Computed values

With DFT-r2SCAN, we obtain for CdTe [F-43m] (in shear on (001) along [110], other stresses relaxed) (remark: not checked against measurements) an engineering shear strain γm corresponding to the stress maximum of 33.7 %.